Computed values

Task: estimate the DFT (PBEsol) result for Pb3ZrHfSnO9 (Pm, No. 6).
Answer: length of lattice vector a 5.913 angstrom, unit-cell edge length b 4.110 angstrom, lattice parameter c 9.196 angstrom, calculated density 9.052 g/cm³, average distance from each atom to its closest neighbor 2.100 angstrom and β angle of the conventional unit cell 108.7 deg

Q: What does PBE0@PBE give for rhombohedral cadmium zinc tin oxide CdZnSn<sub>2</sub>O<sub>6</sub> (R3) (-1% equibiaxial strain in (0001))?
A: The calculated direct gap E<sub>g</sub>,dir is 3.523 eV.

Q: What does DFT (r2SCAN) give for tetragonal tantalum silicide Ta<sub>3</sub>Si<sub>5</sub> (P4/mmm) (P = 15 GPa)?
A: The D(E) averaged from about 0.2 eV below to about 0.2 eV above E<sub>F</sub> is 0.697 states/eV per atom.

Task: estimate the rev-vdW-DF2 result for AlBSb2 (C2/m).
Answer: average first-shell bond length around the Sb site 2.274 angstrom